DFT results

DFT-LDA run on PdGeS3 in C2/m, Pt substituting for Pd, 25% Pt finished: computed max. energy gap near EF = 0.986 eV, computed HOMO-LUMO gap = 0.986 eV
DFT-LDA run on tetragonal Ge5Si7 in P-4m2 finished: computed max. energy gap near EF = 0.355 eV, computed HOMO-LUMO gap = 0.355 eV